DFT results

Within transition-state theory on rev-vdW-DF2//r2SCAN+rVV10, the reaction Ru(chd)(CO)3 → Ru(chd)(CO)2* + CO* (Ru(chd)(CO)3 = tricarbonyl(1,3-cyclohexadiene)ruthenium) at a full inhibitor layer of (dimethylamino)trimethylsilane (bound by SiMe3(NMe2) → SiC5H14N* + ½ H2; 1.9 per nm²) on clean ruthenium (0001) surface (1.57 nm² slab cell, gas phase at 10 Pa) (remark: not checked against measurements; from a constrained structure, not a true saddle; the inhibitors move aside, over an unknown barrier; the rate leaves out the wait in a deeper state, so may be far too fast; the top may be a constrained point on the way into the layer; with estimated vibrations) is found to have an Arrhenius activation energy of the reaction from the adsorbed state at 250 °C of 0.10 eV, a log10 of the rate constant from the adsorbed state in s⁻¹ at 250 °C of 11.1, a common logarithm of the rate coefficient for the reverse process (per second) at 250 °C of -9.3 and a base-10 logarithm of the reactive sticking coefficient, 250 °C of -4.5.
The reaction O-H* + Ru(cymene)(chd) → O-Ru(cymene)(chd·H)* (Ru(cymene)(chd) = (1,3-cyclohexadiene)(p-cymene)ruthenium) at a full inhibitor layer of (dimethylamino)trimethylsilane (bound by SiMe3(NMe2) + H* → SiC3H9* + C2H7N; 2.8 per nm²) on amorphous SiO2 with 4.1 OH/nm² (1.45 nm² slab cell, gas phase at 10 Pa) was studied in transition-state theory on r2SCAN+rVV10 (remark: not checked against measurements; a spectator ligand has slipped on or left its metal; one patch of a glass that a learned potential made; the slab has a lower form; with estimated vibrations), where its Arrhenius activation energy of the reaction from the adsorbed state at 250 °C equals 3.06 eV, its lg(A/s⁻¹) for the forward reaction of the adsorbed reactant, T = 250 °C equals 12.0, its log10 of the rate constant from the adsorbed state in s⁻¹ at 250 °C equals -17.6, its common logarithm of the rate coefficient for the reverse process (per second) at 250 °C equals 4.0 and its log₁₀ of the forward reaction rate per surface site (s⁻¹) at 250 °C, back reaction ignored equals -26.9.
The reaction N-H* + Ru(EtCp)2 → N-Ru(EtCp)* + EtCpH (Ru(EtCp)2 = bis(ethylcyclopentadienyl)ruthenium) at a full inhibitor layer of butanal (bound by butanal → C4H8O*; 0.9 per nm²) on amorphous Si3N4 with 4.3×10¹⁴ cm⁻² NH2 and 4.3×10¹⁴ cm⁻² NH (1.16 nm² slab cell, gas phase at 10 Pa) was studied in transition-state theory on ωB97M-V//r2SCAN+rVV10 (remark: not checked against measurements; its edge-sharing tetrahedra may be unusually reactive; one patch of a glass that a learned potential made; the slab has a lower form; with estimated vibrations), where its Arrhenius activation energy of the reaction from the adsorbed state at 250 °C equals 2.90 eV, its log10 of the rate constant from the adsorbed state in s⁻¹ at 250 °C equals -15.0, its common logarithm of the rate coefficient for the reverse process (per second) at 250 °C equals 4.5, its Ea for desorption of the gaseous product (Arrhenius, 250 °C) equals 0.88 eV, its log10 of the first-order rate constant for desorption of the gaseous product in s⁻¹ at 250 °C equals 9.9 and its base-10 logarithm of the reactive sticking coefficient, 250 °C equals -22.7.
Within transition-state theory on ωB97M-V//r2SCAN+rVV10, the reaction [CH3O3S]* + Mo(CO)6 → [CH3O3S]Mo(CO)5* + CO at a full inhibitor layer of methanesulfonic acid (bound by MeSO3H + OH* → CH3SO3* + H2O; 3.6 per nm²) on amorphous Al2O3 with 7.2 OH/nm² (1.11 nm² slab cell, gas phase at 10 Pa) (remark: not checked against measurements; one patch of a glass that a learned potential made; the slab has a lower form; with estimated vibrations) is found to have an Arrhenius activation energy of the reaction from the adsorbed state at 250 °C of 1.43 eV, a log10 of the rate constant from the adsorbed state in s⁻¹ at 250 °C of -0.3, a common logarithm of the rate coefficient for the reverse process (per second) at 250 °C of 7.4, an Ea for desorption of the gaseous product (Arrhenius, 250 °C) of 0.16 eV, a log10 of the first-order rate constant for desorption of the gaseous product in s⁻¹ at 250 °C of 13.0 and a base-10 logarithm of the reactive sticking coefficient, 250 °C of -11.9.
Within transition-state theory on r2SCAN+rVV10, the reaction SiH2I2 → SiHI2* + H* at a full inhibitor layer of butanethiol (bound by BuSH → C4H9S* + ½ H2; 6.1 per nm²) on bare Cu(111) (1.48 nm² cell, gas at 10 Pa) (remark: not checked against measurements; a higher saddle may lie on the way; an unconfirmed saddle; other bonds change too; the inhibitors move aside, over an unknown barrier; with estimated vibrations) is found to have an Arrhenius activation energy of the reaction from the adsorbed state at 400 °C of 2.26 eV, a lg(A/s⁻¹) for the forward reaction of the adsorbed reactant, T = 400 °C of 14.2, a log10 of the rate constant from the adsorbed state in s⁻¹ at 400 °C of -2.7, a common logarithm of the rate coefficient for the reverse process (per second) at 400 °C of 10.2 and a base-10 logarithm of the reactive sticking coefficient, 400 °C of -18.6.
Within transition-state theory on HSE06-D3(BJ)//r2SCAN+rVV10, the reaction C3H9OSi* + H2O → C3H10OSi + OH* at a full inhibitor layer of (dimethylamino)trimethylsilane (bound by SiMe3(NMe2) + H* → SiC3H9* + C2H7N; 2.5 per nm²) on amorphous HfO2 with 6.7 OH/nm² (1.19 nm² slab cell, gas phase at 10 Pa) (remark: r2SCAN+rVV10 missed its lab check on layers' densities and losses; one patch of a glass that a learned potential made) is found to have an Arrhenius activation energy of the reaction from the adsorbed state at 250 °C of 0.97 eV, a log10 of the rate constant from the adsorbed state in s⁻¹ at 250 °C of 3.1, a common logarithm of the rate coefficient for the reverse process (per second) at 250 °C of 8.8, an Ea for desorption of the gaseous product (Arrhenius, 250 °C) of 0.64 eV, a log10 of the first-order rate constant for desorption of the gaseous product in s⁻¹ at 250 °C of 11.0 and a base-10 logarithm of the reactive sticking coefficient, 250 °C of -6.0.
The reaction benzaldehyde → C7H5O* + H* (by C-H scission) on clean molybdenum (110) surface (1.12 nm² slab cell, gas phase at 10 Pa) was studied in transition-state theory on r2SCAN+rVV10 (remark: this method missed its lab check on sticking probabilities), where its Arrhenius activation energy of the reaction from the adsorbed state at 250 °C equals 0.60 eV, its lg(A/s⁻¹) for the forward reaction of the adsorbed reactant, T = 250 °C equals 13.0, its log10 of the rate constant from the adsorbed state in s⁻¹ at 250 °C equals 7.3, its common logarithm of the rate coefficient for the reverse process (per second) at 250 °C equals 4.2 and its base-10 logarithm of the reactive sticking coefficient, 250 °C equals 0.0.
Within transition-state theory on optB88-vdW//r2SCAN+rVV10, the reaction pyridine → C5H4N* + H* (by C-H scission, on the surface's metal atoms) on pristine (100) surface of TiN (1.16 nm² slab cell, gas phase at 10 Pa) (remark: r2SCAN+rVV10 missed its lab check on sticking probabilities; its electronic state is in doubt) is found to have an Arrhenius activation energy of the reaction from the adsorbed state at 250 °C of 1.06 eV, a log10 of the rate constant from the adsorbed state in s⁻¹ at 250 °C of 4.0, a common logarithm of the rate coefficient for the reverse process (per second) at 250 °C of 7.2 and a base-10 logarithm of the reactive sticking coefficient, 250 °C of -4.1.
Within transition-state theory on optB88-vdW//r2SCAN+rVV10, the reaction Mo(CO)6 → Mo(CO)5* + CO* at a full inhibitor layer of butanal (bound by butanal → C4H7O* + ½ H2; 4.0 per nm²) on bare W(110) (1.48 nm² cell, gas at 10 Pa) (remark: not checked against measurements; from a constrained structure, not a true saddle; the inhibitors move aside, over an unknown barrier; with estimated vibrations) is found to have an Arrhenius activation energy of the reaction from the adsorbed state at 250 °C of 1.29 eV, a log10 of the rate constant from the adsorbed state in s⁻¹ at 250 °C of -2.5, a common logarithm of the rate coefficient for the reverse process (per second) at 250 °C of -0.4 and a log₁₀ of the forward reaction rate per surface site (s⁻¹) at 250 °C, back reaction ignored of -10.8.